DFT results

* dissociative ionization of gas-phase PbS2 by electron impact to give PbS⁺ + S + 2e⁻: r2SCAN-D4//ωB97X-D3(BJ) (remark: not checked against measurements) reaction threshold energy from thermochemistry at 0 K 10.71 eV
* reaction TaF(NH2)(g) + e⁻ → TaF(g) + NH2⁻(g): r2SCAN-D4//ωB97X-D3(BJ) (remark: not checked against measurements; a ground state's spin is unsure) reaction threshold energy from thermochemistry at 0 K 4.21 eV
* the gas-phase dissociative electron attachment e⁻ + Mg(allyl)2 → Mg(allyl) + allyl⁻: PBE0-D3(BJ)//ωB97X-D3(BJ) (remark: not checked against measurements) reaction threshold energy from thermochemistry at 0 K 1.67 eV
* gas-phase electron-impact dissociative ionization e + CoCl2(C2H4) → CoCl2⁺ + C2H4 + 2e: CCSD(T)//ωB97X-D3(BJ) (remark: not checked against measurements) reaction threshold energy from thermochemistry at 0 K 11.19 eV
* gas-phase dissociative ionization e⁻ + BMeCl2 → BCl2⁺ + CH3 + 2 e⁻: CCSD(T)//ωB97X-D3(BJ) (remark: not checked against measurements) reaction threshold energy from thermochemistry at 0 K 11.84 eV
* gas-phase reaction e + In(OSiH3) → In⁺ + SiH3O + 2e: CCSD(T)//ωB97X-D3(BJ) (remark: not checked against measurements) reaction threshold energy from thermochemistry at 0 K 10.26 eV
* gas-phase dissociative ionization e⁻ + InMe2(NEtMe) → InMe(NEtMe)⁺ + CH3 + 2 e⁻: r2SCAN-D4//ωB97X-D3(BJ) (remark: not checked against measurements) reaction threshold energy from thermochemistry at 0 K 8.36 eV
* dissociative electron ionisation of an isolated PdS molecule into Pd⁺, neutral S and 2 outgoing electrons: PBE0-D3(BJ)//ωB97X-D3(BJ) (remark: not checked against measurements; includes a large, rough spin-orbit shift) reaction threshold energy from thermochemistry at 0 K 11.04 eV
* dissociative electron attachment to gas-phase AlH3(OH2) giving AlH2(OH2)⁻ (a weakly bound complex of fragments) + H: CCSD(T)//ωB97X-D3(BJ) (remark: not checked against measurements) reaction threshold energy from thermochemistry at 0 K 2.77 eV
* gas-phase electron-impact dissociative ionization SnH3(CF3) + e⁻ → H⁺ + SnH2(CF3) + 2e⁻: r2SCAN-D4//ωB97X-D3(BJ) (remark: not checked against measurements) reaction threshold energy from thermochemistry at 0 K 16.71 eV
* capture of a free electron by vapor-phase AlH(SH) with dissociation to AlH⁻ + SH: ωB97M-V//ωB97X-D3(BJ) (remark: not checked against measurements) reaction threshold energy from thermochemistry at 0 K 2.43 eV
* gas-phase electron-impact dissociative ionization InFBr + e⁻ → F⁺ + InBr + 2e⁻: PBE0-D3(BJ)//ωB97X-D3(BJ) (remark: not checked against measurements) reaction threshold energy from thermochemistry at 0 K 20.16 eV
* the gas-phase dissociative electron attachment e⁻ + SF5Cl → SF5⁻ + Cl: ωB97M-V//ωB97X-D3(BJ) (remark: not checked against measurements) reaction threshold energy from thermochemistry at 0 K -1.61 eV
* gas-phase ion-pair formation e⁻ + ZnCl(OEt) → ZnCl⁻ + OEt⁺ (rearranged) + e⁻: CCSD(T)//ωB97X-D3(BJ) (remark: not checked against measurements) reaction threshold energy from thermochemistry at 0 K 7.90 eV
* H⁻ production by DEA to gas-phase BH3(PH3) with BH2(PH3) as the neutral fragment: CCSD(T)//ωB97X-D3(BJ) (remark: not checked against measurements) reaction threshold energy from thermochemistry at 0 K 3.19 eV
* gas-phase dissociative ionization e⁻ + MoCp2Br → MoCpBr⁺ + Cp + 2 e⁻: ωB97M-V//ωB97X-D3(BJ) (remark: not checked against measurements) reaction threshold energy from thermochemistry at 0 K 10.30 eV